Simulation summary

orthorhombic PtNi (Pmmn), +1% uniaxial strain along [001] by CHGNet 0.3.0 (machine-learned potential) → strain energy Es 0.326 meV atom⁻¹, uniaxial stress (+ tensile, − compressive) 0.718 GPa
Mg3NbAu4 (P4/mmm) by PET-OMat-S (machine-learned potential) → atomic volume 17.9 Å3/atom
monoclinic MnPt2Co3 (C2/m) by DFT-PBEsol → density of states within about 0.2 eV of the Fermi energy 1.542 states/eV per atom, near-EF spin polarization -23.77 %, highest spin moment of any atom 2.888 Bohr magnetons
rhombohedral PAt3 (R-3), +1.5% biaxial strain in the (0001) plane, other dimensions held by rev-vdW-DF2 → hole conductivity effective mass (directional harmonic mean) 0.756 m_e
monoclinic Al2SSeTe (Cm) by evGW0@r2SCAN → calculated direct gap Eg,dir 2.715 eV
tetragonal Nb5W4 (I4/mmm), -1% biaxial strain in the (001) plane by DFT (r2SCAN) → lattice parameter a 9.633 Å, length of lattice vector c 3.257 Å, calculated density 13.19 g cm⁻³, ⟨dNN⟩ 2.766 Å, shortest center-to-vertex distance in the Nb coordination polyhedron 2.769 Å, longest Nb bond length in the first coordination shell 3.300 Å
triclinic CH3F2NOS (P-1) by rVV10 → conduction-band effective mass 1.26 m_e
Rh5CuAl6 (Cmmm) by DFT-PBEsol → θD^el 413.9 K
tetragonal CO2 (P4_2/mnm) by DD-r2SCANH → calculated direct gap Eg,dir 12.38 eV
orthorhombic ordered Cd0.75Hg0.25S (Amm2), -1.5% biaxial strain in the (010) plane by PET-OMAD-S (machine-learned potential) → strain energy Es 3.026 meV atom⁻¹, mean in-plane stress (negative in compression) -1.230 GPa
trigonal ReSn2S2Se4 (P3m1) by rev-vdW-DF2 → ΔHf -0.08 eV atom⁻¹
hexagonal NaNbS2 (P-6m2), -3% biaxial strain in the (0001) plane by LDA+SOC → hole conductivity effective mass (directional harmonic mean) 0.561 m_e
VNiSi (P-62m) by hybrid DFT (HSE06) (remark: not the ground state) → atomic volume 12.2 Å3/atom
trigonal Mg5ZnSe3Te3 (P3m1), +1.5% biaxial strain in the (11-20) plane by DFT (r2SCAN) → conduction-band effective mass 0.20 m_e
NbMnNi2 (I4/mmm), spins 120° spiral by rVV10 → density of states within about 0.4 eV of the Fermi energy 1.009 states/eV per atom, highest spin moment of any atom 2.001 Bohr magnetons, energy relative to the ferromagnetically initialized state 126.1 meV per Mn atom
B2 CoFe by DFT-PBEsol → lattice parameter a 2.810 Å, calculated density 8.591 g cm⁻³, ⟨dNN⟩ 2.433 Å; vs measured: a = 2.855 Å (CsCl type (B2)), density = 8.2 g/cm³ (wairauite)